monoclinic hafnium oxide (P2₁/c, No. 14), point defect P_O, 3-fold O site, q = +5, relaxed to an off-site P_i–V_O-like geometry by PBEsol => phosphorus–hafnium separation (3rd closest Hf atom neighbouring P or its initial position) 2.81 angstrom, P–Hf bond-stretching force constant (3rd closest Hf atom among the neighbours of P and of its original site) 5.8 eV/Å², P–O distance (5th nearest O among the neighbors of P and of its original site) 3.04 angstrom, k_stretch(P–O) for the 5th closest O to P among those adjacent to it or to its initial site 0.0 eV/Å²